| Crystal | Symmetry | System | Method | Length of the most stretched Ga–Sb bond at 17.5% shear strain [angstrom] | Length of the most stretched Ga–Sb bond at 21% shear strain [angstrom] | Length of the most stretched Ga–Sb bond at 24.5% shear strain [angstrom] | Length of the most stretched Ga–Sb bond at 28% shear strain [angstrom] | Length of the most stretched Ga–Sb bond at 31.5% shear strain [angstrom] | Length of the most stretched Ga–Sb bond at 35% shear strain [angstrom] |
|---|---|---|---|---|---|---|---|---|---|
| cubic gallium antimonide | #216 | sheared along [11-2] on (111), cell otherwise free to relax | r2SCAN | 2.700 | 2.707 | 2.712 | 2.718 | 2.725 | 2.731 |